Computed values

compound & symmetry & system & functional & remark & result \\
\hline
Sn5Si3 & P-43m & - & GFN1-xTB (tight binding) & - & max. Γ phonon freq. (computed cell) 354.7 cm-1; ΔH_mix from the Fd-3m end members Si and Sn 147.4 meV/atom \\
VMn2AlO6 & No. 146 & - & PBE & not the ground state & max. Γ phonon freq. (computed cell) 632.6 cm-1; largest on-site spin moment 3.713 μB \\
Ba3SrAl2Nb2O12 & No. 107 & - & SevenNet-l3i5 (machine-learned potential) & - & max. Γ phonon freq. (computed cell) 826.4 cm-1; mixing energy relative to Sr2AlNbO6 and Ba2AlNbO6 in the P4/mmm structure 1.865 meV/atom \\
Bi2S3 & - & sheet & PBE & - & max. Γ phonon freq. (computed cell) 291.9 cm-1 \\
Li4SO & P4/mmm & - & PBE & - & max. Γ phonon freq. (computed cell) 643.7 cm-1 \\
CoRuSi4 & No. 59 & - & MACE-MPA-0 (machine-learned potential) & - & max. Γ phonon freq. (computed cell) 427.1 cm-1 \\
Al3InSb4 & No. 215 & - & PBE & - & max. Γ phonon freq. (computed cell) 311.0 cm-1; mixing energy relative to AlSb and InSb in the F-43m structure 8.360 meV/atom \\
Li4Zn4AsP3 & No. 215 & - & LDA & - & max. Γ phonon freq. (computed cell) 415.6 cm-1; mixing energy relative to LiZnP and LiZnAs in the F-43m structure 3.575 meV/atom \\